DFT results

compound & space group & functional & remark & static permittivity \\
\hline
Sr3Mn2O6 (strontium manganese oxide) & I4/mmm & r²SCAN+U and HSE06 & - & 16.0 \\
TiNbF6 & I4/mmm & r²SCAN+U and HSE06 & has imaginary modes & 5.8 \\
CdGeAsP & Cc & r²SCAN & - & 14.9 \\
SrCa3O4 & Pm-3m & r²SCAN & - & 18.2 \\
Gd4Hf3O12 (gadolinium hafnium oxide) & P-1 & r²SCAN and HSE06 & - & 18.9 \\
Be2(BO3)(OH)·H2O & P1 & r²SCAN and r²SCAN+rVV10 & - & 5.2 \\
SrAg2NiF6 (strontium silver nickel fluoride) & P21/c & r²SCAN+U and HSE06 & - & 8.5 \\
NH4Al(CO3)(OH)2 & Pnma & r²SCAN and r²SCAN+rVV10 & - & 5.6 \\
K2HfF6 (potassium hafnium fluoride) & C2/c & r²SCAN & - & 7.8 \\
ZnInON & Pmc21 & r²SCAN & - & 13.2 \\
CuInZrSe3 (copper indium zirconium selenide) & Cmcm & r²SCAN & - & 62.4 \\
Bi2Si2O7 & C2/m & r²SCAN & - & 17.8 \\